{"compound": "amorphous HfO2 with 6.7 F per nm²", "system": "surface O atom (bonded to O and 3 Hf; 4.7 Å below the adsorbate-free surface's top heavy atom; one of 2 alike) beside reacted F2 (split into 2 × F (on Hf)), coverage 0.84 per nm²", "method": "HSE06 ΔSCF on r²SCAN+rVV10 geometries", "remark": "its lab check passed, but had no case like this; one small patch, and a learned potential made the glass; the surface is metastable, as it has a lower form; other products may be lower; less sure, as electrons probably drifted into a level that the hole pulls down", "O 1s binding energy (referenced to the vacuum level of the adsorbate-free surface, calibrated to one measured line) [eV]": 538.26, "O 1s chemical shift referenced to the substrate's own O 1s line [eV]": 2.63}
{"compound": "hydroxylated α-cristobalite SiO₂(101) (single silanols, 4.9 OH/nm²)", "system": "O atom (in C2H6ClO3Si; bonded to O and C; accepting an H bond from O) of the adsorbed product of the step O-SiMe2Cl* + O3 → O-SiMeCl(OOOMe)* (earlier: SiMe2Cl2 binds at O-H and loses Cl as HCl), coverage 0.61 per nm²", "method": "PBEsol ΔSCF on r²SCAN+rVV10 geometries", "remark": "its lab check passed, but had no case like this; the product may have lower forms; less sure, as electrons probably drifted into a level that the hole pulls down", "O 1s binding energy (referenced to the vacuum level of the adsorbate-free surface, calibrated to one measured line) [eV]": 540.05, "O 1s chemical shift referenced to the substrate's own O 1s line [eV]": 2.11}
{"compound": "hydroxylated (1̄11) face of monoclinic-phase ZrO₂ bearing 4.5 bridging OH groups per square nanometer", "system": "surface O atom (bonded to 3 Zr, and to P of the adsorbate; 0.6 Å below the adsorbate-free surface's top heavy atom) beside reacted PCl3 (split into ClP (on O) and 2 × Cl (on Zr)), coverage 0.75 per nm²", "method": "HSE06 ΔSCF on r²SCAN+rVV10 geometries", "remark": "its lab check passed, but had no case like this; other products may be lower", "O 1s binding energy (referenced to the vacuum level of the adsorbate-free surface, calibrated to one measured line) [eV]": 536.47, "O 1s chemical shift referenced to the substrate's own O 1s line [eV]": 1.84}
{"compound": "amorphous InGaZnO₄ bearing 6.9 OH groups per square nanometer", "system": "O atom (in Cl2HOTi; bonded to H and Ti, and to Ga of the surface) of the adsorbed product of the step O-TiCl3* + H2O → O-TiCl2(OH)* + HCl (earlier: TiCl4 binds at O-H and loses Cl as HCl), coverage 0.86 per nm²", "method": "HSE06 ΔSCF on r²SCAN+rVV10 geometries", "remark": "its lab check passed, but had no case like this; one small patch, and a learned potential made the glass; the surface is metastable, as it has a lower form; the product may have lower forms", "O 1s binding energy (referenced to the vacuum level of the adsorbate-free surface, calibrated to one measured line) [eV]": 537.36, "O 1s chemical shift referenced to the substrate's own O 1s line [eV]": 2.82}
{"compound": "bare amorphous Al2O3", "system": "surface O atom (bonded to 2 Al; 2.8 Å below the adsorbate-free surface's top heavy atom) beside reacted acetylacetone (enol) (split into C5H7O2 (on Al) and H (on O)), coverage 0.90 per nm²", "method": "r²SCAN ΔSCF on r²SCAN+rVV10 geometries", "remark": "one small patch, and a learned potential made the glass; other products may be lower", "O 1s binding energy (referenced to the vacuum level of the adsorbate-free surface, calibrated to one measured line) [eV]": 536.17, "O 1s chemical shift referenced to the substrate's own O 1s line [eV]": -0.70, "initial-state part of BE(O 1s) − BE(substrate O 1s) [eV]": -0.49, "screening component of the substrate-referenced oxygen 1s binding-energy shift [eV]": -0.21}
{"compound": "fluorinated wurtzite ZnO(10-10), with 11.9 F per nm²", "system": "surface O atom (bonded to 4 Zn; 1.7 Å below the adsorbate-free surface's top heavy atom) beside reacted B2H6 (rearranged), coverage 0.75 per nm²", "method": "PBEsol ΔSCF on r²SCAN+rVV10 geometries", "remark": "its lab check passed, but had no case like this; the surface is metastable, as it has a lower form; other products may be lower", "O 1s binding energy (referenced to the vacuum level of the adsorbate-free surface, calibrated to one measured line) [eV]": 537.16, "O 1s chemical shift referenced to the substrate's own O 1s line [eV]": -0.03}
{"compound": "hydroxylated hexagonal La2O3(0001), with 10.0 OH per nm²", "system": "surface O atom (bonded to H and 2 La, and to Ti of the adsorbate; level with the adsorbate-free surface's top heavy atom; one of 2 alike) beside the adsorbed product of the step O-H* + TiCl4 → O-TiCl3* + HCl, coverage 0.83 per nm²", "method": "HSE06 ΔSCF on r²SCAN+rVV10 geometries", "remark": "its lab check passed, but had no case like this; one of several forms of this termination; the surface is metastable, as it has a lower form; the product may have lower forms; a little less sure, as it converged slowly", "O 1s binding energy (referenced to the vacuum level of the adsorbate-free surface, calibrated to one measured line) [eV]": 534.73}